Calculated properties

crystal & space group & theory & formation enthalpy [eV/atom] \\
\hline
Co2PtTe6 & P-31m & r²SCAN+rVV10 & -0.26 \\
rhombohedral Mn$_3$SnO$_8$ & R-3m & r²SCAN+U & -1.73 \\